First-principles data

compound & case & method & remark & isotropic hyperfine interaction with the ²⁹Si nucleus [MHz] & anisotropic ²⁹Si hyperfine constant b (A∥ = a + 2b) [MHz] \\
\hline
4H-SiC & C–F defect pair (C_Si–F_C), 4H polytype, charge +2, spin 1/2, on the hexagonal site of Si and the quasi-cubic site of C, about Cs symmetry, nucleus: Si with 4 C at 1.88 to 1.93 Å, 3.03 Å from the atom with the most spin, mean of 2 alike & DD-PBE0 on HSE06 geometries & the isotropic part lacks core polarization & -30.6 & -1.68 \\